Simulation summary

| Formula | Case | Theory | Remark | Result |
|---|---|---|---|---|
| gaseous ZnEt(NiPr2) | name: (diisopropylamido)(ethyl)zinc | ωB97M-V//ωB97X-D3(BJ) | not checked against measurements; the ion is at best metastable | adiabatic EA -0.44 eV; vertical photodetachment energy of the anion 0.34 eV |
| gaseous RuBr4 | name: ruthenium tetrabromide | B2GP-PLYP-D3(BJ)//ωB97X-D3(BJ) | not checked against measurements; a ground state's spin is unsure | adiabatic EA 3.52 eV; vertical photodetachment energy of the anion 4.27 eV |
| gaseous SnH3(SiH3) | name: trihydrido(silyl)tin | r2SCAN-D4//ωB97X-D3(BJ) | not checked against measurements; the ion is at best metastable | adiabatic EA 0.16 eV; vertical photodetachment energy of the anion 1.29 eV |
| gaseous Ru(PhEt)(chd) | name: (1,3-cyclohexadiene)(ethylbenzene)ruthenium | PBE0-D3(BJ)//ωB97X-D3(BJ) | not checked against measurements; the ion is at best metastable | adiabatic EA -0.53 eV; vertical photodetachment energy of the anion 0.29 eV |
| gaseous SnMe3F | name: fluorotrimethyltin | PBE0-D3(BJ)//ωB97X-D3(BJ) | not checked against measurements; the ion is at best metastable; a dipole-bound anion wouldn't show in this basis | adiabatic EA -0.19 eV |
| gaseous nacnac | name: the neutral radical of the N,N'-dimethyl-2,4-pentanediiminato ligand | r2SCAN-D4//ωB97X-D3(BJ) | this method's mean absolute error is over its lab check's limit | adiabatic EA 1.66 eV |
| gaseous Si(nPr) | name: propylsilicon | PBE0-D3(BJ)//ωB97X-D3(BJ) | this method's mean absolute error is over its lab check's limit | adiabatic EA 0.96 eV |
| gaseous Si(nBu)F2 | name: butyldifluorosilicon | ωB97M-V//ωB97X-D3(BJ) | - | adiabatic EA 1.74 eV |
| gaseous Si(iPr)3 | name: triisopropylsilicon | B2GP-PLYP-D3(BJ)//ωB97X-D3(BJ) | - | adiabatic EA 0.97 eV |
| gaseous Zn(tBu)2 | name: bis(tert-butyl)zinc | B2GP-PLYP-D3(BJ)//ωB97X-D3(BJ) | not checked against measurements; the ion is at best metastable | adiabatic EA -0.25 eV; vertical photodetachment energy of the anion 0.39 eV |
| gaseous InMe3(NH3) | name: amminetrimethylindium | ωB97M-V//ωB97X-D3(BJ) | not checked against measurements; the ion is at best metastable; a dipole-bound anion wouldn't show in this basis | AEA to a weakly bound anionic complex of fragments -0.23 eV |
| gaseous C2N2 | name: cyanogen | PBE0-D3(BJ)//ωB97X-D3(BJ) | this method's mean absolute error is over its lab check's limit | adiabatic EA 0.59 eV |
| gaseous TiCl2(OH) | name: dichloro(hydroxo)titanium | PBE0-D3(BJ)//ωB97X-D3(BJ) | not checked against measurements; a structure keeps a stray imaginary mode | adiabatic EA 1.36 eV; vertical photodetachment energy of the anion 1.83 eV |
| gaseous TaCl4(PMe3) | name: tetrachloro(trimethylphosphine)tantalum | ωB97M-V//ωB97X-D3(BJ) | not checked against measurements | adiabatic EA 1.80 eV |
| gaseous SiF4(PMe3) | name: tetrafluoro(trimethylphosphine)silicon | ωB97M-V//ωB97X-D3(BJ) | not checked against measurements; the ion is at best metastable; a dipole-bound anion wouldn't show in this basis | AEA to a weakly bound anionic complex of fragments -0.28 eV |
| gaseous CH2OCHO | - | ωB97M-V//ωB97X-D3(BJ) | not checked against measurements | adiabatic EA 0.79 eV |
| gaseous LaF2 | name: lanthanum difluoride | PBE0-D3(BJ)//ωB97X-D3(BJ) | not checked against measurements; the ion may have a lower form | adiabatic EA 0.84 eV; vertical photodetachment energy of the anion 0.97 eV |
| gaseous P(SiH3)3 | name: tris(silyl)phosphine | PBE0-D3(BJ)//ωB97X-D3(BJ) | not checked against measurements; the ion is at best metastable | adiabatic EA 0.02 eV; vertical photodetachment energy of the anion 1.54 eV |
| gaseous SiH2ClI | name: chloroiodosilane | r2SCAN-D4//ωB97X-D3(BJ) | not checked against measurements | adiabatic EA 0.97 eV; vertical photodetachment energy of the anion 2.58 eV |
| gaseous HOPHO2 | - | ωB97M-V//ωB97X-D3(BJ) | not checked against measurements | adiabatic EA 4.23 eV |
| gaseous SiF2ClBr | name: bromochlorodifluorosilane | ωB97M-V//ωB97X-D3(BJ) | not checked against measurements | adiabatic EA 0.68 eV; vertical photodetachment energy of the anion 2.80 eV |
| gaseous SO | name: sulfur monoxide | ωB97M-V//ωB97X-D3(BJ) | - | adiabatic EA 1.13 eV |
| gaseous MgMe(NH2) | name: amido(methyl)magnesium | CCSD(T)//ωB97X-D3(BJ) | not checked against measurements; the ion is at best metastable | adiabatic EA 0.14 eV; vertical photodetachment energy of the anion 0.58 eV |
| gaseous InH(NMe3) | name: hydrido(trimethylamine)indium | CCSD(T)//ωB97X-D3(BJ) | not checked against measurements; the ion is at best metastable; a dipole-bound anion wouldn't show in this basis | AEA to a weakly bound anionic complex of fragments -0.13 eV |